Simulation summary

AgCs2F4Rb (space group Immm, no. 71) / DFT-LDA (remark: doubtful: the cell and its end members may not have kept one structure) / energy of mixing from Cs3AgF4 and Rb3AgF4 in the Immm structure 16.25 meV/atom